{"compound": "ordered RbLi2P0.5Sb0.5", "space_group": "Pmm2, no. 25", "method": "mBJ", "calculated lowest direct bandgap [eV]": 1.684}
{"compound": "Sc2CF2", "space_group": "R-3m, no. 166", "method": "HSE06+D3", "remark": "without LO-TO splitting", "highest optical phonon frequency at Γ [1/cm]": 698}
{"compound": "YB2C2", "space_group": "I4/mcm, no. 140", "method": "OFR2", "E_form [eV per atom]": -0.52}
{"compound": "Ba2Ta2O7", "space_group": "Imma", "system": "+3.6% shear strain between [001] and [010]", "method": "r2SCAN+D3(BJ)-ATM", "remark": "without LO-TO splitting", "highest optical phonon frequency at Γ [1/cm]": 871}